With DD-r2SCAN, we obtain for the Au-Mn pair (Au_Si–Mn_i) in Si (M_tot = 4 μ_B at q = 0, M_tot = 5 μ_B at q = -1) (remark: such values missed their lab check) a relaxation energy (charge 0, from the geometry of charge -1) of 0.09 eV, a Huang Rhys factor (charge 0, from the geometry of charge -1) of 4.5, an effective phonon energy (charge 0, along the 0/-1 configuration coordinate) of 20 meV, a relaxation energy (charge -1, from the geometry of charge 0) of 0.08 eV, a Huang Rhys factor (charge -1, from the geometry of charge 0) of 4.4 and an effective phonon energy (charge -1, along the 0/-1 configuration coordinate) of 19 meV.
Calculations on a Zn atom (neighbours O at 1.97, 2.00 and 2.03 Å; H at 1.62 Å; nearest metal Zn at 2.70 Å; 1.62 Å from the defect) at an O vacancy holding one H (charge -1; as H on metal; the missing O was bonded to 2 In and 2 Zn; nearest metals Zn at 2.1 Å, Zn at 2.2 Å, In at 2.5 Å, In at 2.5 Å and In at 3.2 Å) in amorphous In-Zn oxide (In:Zn = 2:1) with HSE06 on r2SCAN geometries (remark: such values missed their lab check; a learned potential made the glass; the structure isn't a minimum in HSE06; it may ionize in a larger cell; metals trap two of the electrons, and in HSE06 such forms are almost never as stable as charge +1; includes a lasting rearrangement of the glass) yield a quadrupole coupling C_Q of ⁶⁷Zn of -19.4 MHz and a field-gradient asymmetry η of 0.58.
Calculations on AlCl3 adsorbed on the I-precovered (5.2 nm⁻²), Al/Sc-terminated Al3Sc(111) surface (cell cross-section 1.16 nm^2) with r2SCAN+rVV10//rev-vdW-DF2 (remark: the same calculation in rev-vdW-DF2 missed its lab check on clean surfaces) yield an adsorption energy (negative if bound) of -1.04 eV.
With HISS, we obtain for B on C's site next to a vacancy of Si in 4H-SiC in P63mc (on the hexagonal site of Si and the quasi-cubic site of C, net spin 1 μB at charge +2 and 0 μB at charge +1, in a metastable form at charge +1) (remark: it has rearranged away from the named sites; a lower state was found; one charge is never the lowest (negative U); the same atoms are lower as another defect; such values missed their lab check) a vertical emission energy if radiative (electron capture at charge +2) of 1.50 eV, a vertical photoionization energy (electron release from charge +1) of 2.38 eV, a vertical emission energy if radiative (hole capture at charge +1) of 1.31 eV and a vertical photoionization energy (hole release from charge +2) of 2.18 eV.
Calculations on the reaction O-Cu(hfac)* + H2 → O-CuH* + Hhfac (co-reactant's ligand exchange; following O-H* + Cu(hfac)2 → O-Cu(hfac)* + Hhfac; the grafted Cu is bonded to one O of the surface) on OH-terminated α-cristobalite SiO2(101), 4.9 single SiOH/nm² (periodic surface cell, 1.63 nm²) with HSE06-D3(BJ)//r2SCAN+rVV10 (remark: r2SCAN+rVV10 missed its lab check on barriers) yield an activation barrier (from the adsorbed state) of 1.11 eV, a transition-state energy (relative to the separated reactants) of 0.91 eV, a reverse barrier (from the adsorbed products) of 0.05 eV and an overall barrier (largest rise from any state to a later one, desorption included) of 1.57 eV.
Calculations on a Zn atom (bonded to 4 O; 3.92 Å from the defect) at an O vacancy holding one H (charge -1; as H on metal; the missing O was bonded to 1 Ga and 3 Zn; nearest metals Zn at 1.7 Å, Zn at 1.9 Å, Ga at 2.2 Å, Zn at 2.6 Å and Ga at 3.2 Å) in amorphous GaZnO_x (Ga/Zn = 1/1) with LAK on r2SCAN geometries (remark: such values missed their lab check; a learned potential made the glass; metals trap two of the electrons) yield a quadrupole coupling C_Q of ⁶⁷Zn of 29.4 MHz.
Calculations on the Rh(acac)(CO)2* → Rh(acac)(CO)* + CO* step on rhodium (211) bearing 5.6 Al per nm² (1.78 nm² cell, acac: acetylacetonate) with optB88-vdW//rev-vdW-DF2 (remark: the same calculation in rev-vdW-DF2 missed its lab check on clean surfaces' barriers; it may split as it lands) yield an activation barrier from the adsorbed reactant of 0.25 eV.
Calculations on SiH2I2 adsorbate on a clean bixbyite In2O3(111) slab (molecular adsorbate, areal density 0.56 nm⁻²) with r2SCAN+rVV10 (remark: at best metastable, as a reacted form is lower in r2SCAN+rVV10) yield a shortest bond from adsorbate I to surface In of 3.13 Å, a shortest bond from adsorbate H to surface In of 2.01 Å, a shortest bond from adsorbate Si to surface O of 1.71 Å, a largest change in Si-H bond length on adsorption of 0.160 Å and a largest change in I-Si bond length on adsorption of 0.103 Å.
With HSE, we obtain for a vanadium-for-B substitution in c-BN (spin-1/2 center with net charge +1 and nearly D2d geometry) a net spin on all the B atoms of 0.07 electrons, a net spin on all the N atoms of -0.01 electrons and a net spin on all the V atoms of 0.94 electrons.
Calculations on the C-C pair (C_P–C_P) in InP (charge +1, spin 1/2, about Cs symmetry, nucleus: In with 3 P at 2.56 to 2.63 Å and 1 In at 3.08 Å, 4.02 Å from the atom with the most spin) with HSE (remark: this charge is never the stable one) yield a net spin on the atom (in its Voronoi cell) of 0.069 electrons, a net s spin on the atom (in its PAW sphere) of 0.018 electrons, a net p spin on the atom (in its PAW sphere) of 0.036 electrons and a net d spin on the atom (in its PAW sphere) of 0.011 electrons.
With PBEsol on r2SCAN geometries, we obtain for a Fe-for-Ta substitution (Fe_Ta) in B2Ta in P6/mmm a magnetic moment of Fe of 0 μB.
Calculations on the reaction SiCH3* → CH3* + Si* on Mo/Si-terminated tetragonal MoSi2(110) with RPBE//rev-vdW-DF2 yield an activation barrier from the adsorbed reactant of 1.28 eV.
With ωB97M-V/SMD//B3LYP-D4, we obtain for the first intermediate in the aqueous cleavage of the Ti-O bond of TiF3-OSi(OH)3 (a cluster model of a silicate of Ti) by HF with H3O⁺ (3 further explicit waters, etchant at 1 mol/L, its parts already together, a path on which the metal first binds the new group; at this point: with the bond whole and a new group other than water on the metal) a Ti-O Wiberg bond order (bond to the leaving group) of 0.92, an intrinsic atomic orbital charge on the central Ti of 1.63 e and an intrinsic atomic orbital charge on the leaving O of -0.86 e.
Calculations on the reaction Hf* + 4 F* + 2 SiH4(g) → HfH2F2(g) + 2 SiH3F(g) at the added Hf atom (originally bonded to 6 F) on HfF4(100) with an extra HfF4 formula unit (1.52 nm^2 surface supercell) with rev-vdW-DF2//r2SCAN+rVV10 (remark: r2SCAN+rVV10 missed its lab check on which materials etch) yield an overall reaction energy per atom removed of 3.56 eV.
Calculations on Pt(acac)2 → Pt(CH3C(O)CHC(CH2)O)(acac) + H (all species adsorbed on Pt(111)) (acac: acetylacetonate) with rev-vdW-DF2 yield a C-H distance in the transition state (breaking bond) of 1.46 Å, a magnitude of the transition state's imaginary frequency (rigid slab) of 891 cm-1, a net Bader charge on the adsorbate in the transition state of 0.39 e and a zero-point correction to the forward barrier of -0.15 eV.
Calculations on HCO adsorbed on Mo(321) precovered with 1.2 C6H6 per nm² (1.67 nm² cell) with r2SCAN+rVV10//rev-vdW-DF2 (remark: the same calculation in rev-vdW-DF2 missed its lab check on clean surfaces; the clean surface's cell may differ in width) yield a change in adsorption energy from the clean surface (positive if weaker) of 0.00 eV.
Calculations on the C-W pair (C_O–W_Hf) in ordered Hf0.5Zr0.5O2 in Pc (polar orthorhombic phase, Hf and Zr in alternate (001) planes, charge +1, spin 1/2, on the O site with 2 Hf and 1 Zr at a mean 2.11 Å, about C1 symmetry, nucleus: C with 1 W at 1.85 Å, 1 Hf at 2.36 Å and 1 Zr at 2.36 Å, part of the defect and with the most spin) with HSE (remark: this charge is never the stable one) yield an isotropic ¹³C hyperfine coupling a of 30.1 MHz, an axial ¹³C hyperfine coupling b (A∥ = a + 2b) of 43.8 MHz, a net spin on the atom (in its Voronoi cell) of 0.525 electrons, a net s spin on the atom (in its PAW sphere) of 0.013 electrons and a net p spin on the atom (in its PAW sphere) of 0.251 electrons.
Calculations on the gas-phase dissociative ionization e⁻ + BBr3(NHMe2) → BBr3 + HNMe2⁺ + 2 e⁻ with PBE0-D3(BJ)//ωB97X-D3(BJ) (remark: not checked against measurements) yield a thermochemical threshold energy at 0 K of 9.51 eV.
With optB88-vdW on rev-vdW-DF2 geometries, we obtain for an ordered monolayer of the phosphonic acid C4H11O3P (R-PO(OH)2 → RPO3H* + ½ H2, R = butyl) on adsorbate-free Pd(111) surface (surface density 4.36 molecules per nm², 2 in each cell) (remark: not checked against measurements; r2SCAN+rVV10's magnetism here may be an artefact) a reaction energy per molecule (from the uncoated surface and the gas, negative if favourable) of -1.47 eV.
Calculations on a surface O atom (bonded to 2 H and 2 La; donating an H bond to O; 0.2 Å above the adsorbate-free surface's top heavy atom) beside reacted B2H6 (rearranged) on hydroxyl-terminated hexagonal La2O3(0001) with a surface OH density of 10.0 nm⁻² (surface coverage 0.83 nm⁻²) with HSE06 ΔSCF on r2SCAN+rVV10 geometries (remark: its lab check passed, but had no case like this; one of several forms of this termination; the surface is metastable, as it has a lower form; the substrate's O line converged slowly; other products may be lower; a little less sure, as it converged slowly) yield a core-level O 1s binding-energy shift (relative to the substrate's own line) of 4.36 eV.
Calculations on an ordered monolayer of the alcohol C10H5F17O (R-OH → RO* + H*, R = 1H,1H,2H,2H-perfluorodecyl, H* on a surface anion) on bare (010) facet of the β polymorph of Ga2O3 (surface density 1.46 molecules per nm², 1 in each cell) with optB88-vdW on rev-vdW-DF2 geometries (remark: this kind of calculation missed its lab check; such changes were mostly too negative; includes a rearrangement of the surface) yield a change in work function on coating (the step in the vacuum level, with no band bending) of 0.07 eV.
Calculations on H adsorbed on free-standing single-layer WSi2N4 with HSE (remark: one charge is never the lowest in HSE06 (negative U); such values missed their lab check) yield a transition level above valence band (+1/0) of 1.54 eV, a transition level below conduction band (+1/0) of 1.10 eV, a transition level relative to the vacuum level (+1/0) of -3.94 eV, a transition level above valence band (0/-1) of 0.74 eV, a transition level below conduction band (0/-1) of 1.90 eV and a transition level relative to the vacuum level (0/-1) of -4.74 eV.
With r2SCAN+rVV10 with HSE06 band edges, we obtain for interstitial Pt in orthorhombic Sb2Se3 in Pnma (in the growth that favours it most, with chemical potentials relative to the elements of -0.86 eV for Pt) (remark: a lower state may be missing; not checked against measurements) a formation energy with Fermi level at valence band top (charge -2) of 3.25 eV, a formation energy with Fermi level at valence band top (charge -3) of 5.34 eV and a formation energy with Fermi level in mid gap of 1.52 eV.
With PBEsol on r2SCAN geometries, we obtain for Li substituted at the Ta position in non-crystalline Ni50Ta50 (unweighted average over sites) (remark: not checked against measurements; a learned potential made the glass; only 2 sites gave a value) a substitution energy (against bulk Li and bulk Ta) of 0.63 eV.
Calculations on I_i diffusion in Al in Fm-3m (ground state I on an Al site with the Al atom pushed out, 1 bar each of HI and H2, dilute limit, no compound formation) with r2SCAN + harmonic transition-state theory (remark: not checked against measurements; the small cell strains the interstitial, raising its energy; the small cell strains the saddle, raising its energy; one saddle of the network is mostly a move of host atoms, with an assumed prefactor; a lower path may have been missed; reaching this path from the most stable site may cost more) yield a log10 of the permeability in atoms/(m s) (100 °C) of -85.7, a log10 of the permeability in atoms/(m s) (400 °C) of -39.9 and a log10 of the permeability in atoms/(m s) (800 °C) of -18.7.
Calculations on Ru in an interstitial position (Ru_i) in alpha-Al2O3 (charge -1, spin 1/2, about C1 symmetry, nucleus: Al with 4 O at 1.78 to 2.00 Å and 1 Ru at 2.28 Å, 2.28 Å from the atom with the most spin) with PBEsol on HSE06 geometries (remark: this charge is never the stable one; the isotropic part lacks core polarization) yield an isotropic ²⁷Al hyperfine coupling a of -9.56 MHz and an axial ²⁷Al hyperfine coupling b (A∥ = a + 2b) of 1.04 MHz.
With HISS, we obtain for an N dangling bond back-bonded to two Si with F added, near the interface of Si3N4 with the polar faces of GaN (interface 2 between GaN (N face, (000-1)) and amorphous Si3N4, 1.8 Å into the Si3N4) (remark: one site in one model; a lower structure may be missing; the passivant doesn't stay bonded at the defect; the defect moves or rebonds away from this site; the same calculation in HSE06 missed its lab check) a transition level above valence band of GaN (-1/-2) of 2.18 eV.
Calculations on the formation of WO2(SiHCl2)Cl from WO2Cl2 and SiHCl via gas-phase insertion with ωB97X-D3(BJ) yield a W-Cl distance (reacting bond in the first reactant) of 2.25 Å, a W-Cl Mayer bond order (reacting bond in the first reactant) of 1.09 and a Hirshfeld charge on the W in the first reactant of 0.78 e.
With LDA, we obtain for AlN with dual cation substitution by Ca (8.33%) and Ti (8.33%) in the layered-hexagonal (h-BN-type) phase, layers held planar (epitaxially strained to the (0001) plane of the wurtzite phase at -1% biaxial strain, single Al40Ca4Ti4N48 SQS) (remark: not checked against measurements) a lattice constant a of 3.131 Å and a lattice constant c of 4.460 Å.
With TASK, we obtain for interstitial H near the interface of Al2O3 on Ge(001) (0.3 Å into the Ge from interface 2, the lower (001) face of Ge against Al2O3, bonded to 1 O at charge +1, bonded to 1 O at charge -1) (remark: one site in one model; its rebonding leaves an atom further out short of a bond; the H stays a proton, with its electrons on the stack's own atoms; its depth differs with its charge; the same calculation in HSE06 missed its lab check) an effective correlation energy U (charge 0) of -3.64 eV.
Calculations on a Zn atom (bonded to 4 O at 1.90 to 2.09 Å) in amorphous InZnO_x (In/Zn = 1/2) (defect-free, melt-quenched sample 6) with r2SCAN with semicore states (remark: such values missed their lab check; a learned potential made the glass) yield a quadrupole coupling C_Q of ⁶⁷Zn of 26.4 MHz.
With DD-PBE0 on HSE06 geometries, we obtain for the Al-Nb pair (Al_Hf–Nb_Hf) in monoclinic HfO2 in P21/c (charge -1, spin 1/2, about C1 symmetry, nucleus: O with 1 Nb at 2.02 Å and 2 Hf at 2.08 to 2.12 Å, 2.02 Å from the atom with the most spin) an isotropic ¹⁷O hyperfine coupling a of 3.66 MHz, an axial ¹⁷O hyperfine coupling b (A∥ = a + 2b) of -3.73 MHz, a quadrupole coupling eQVzz/h of ¹⁷O of -1.38 MHz and a net spin on the atom (in its Voronoi cell) of 0.029 electrons.